formula  symmetry  case  method  remark  ΔE<sub>sub</sub> [eV]
Ru  Fm-3m  Zn substituting for Ru, 1 in 27  PBE  doubtful: it includes the strain energy of another functional's geometry  0.03
Nb<sub>6</sub>AsP<sub>5</sub>  Cm, #8  point defect Zr<sub>Nb</sub> (site 4 of 6), 1 of 18 replaced  PBEsol  doubtful: it includes the strain energy of another functional's geometry  -0.32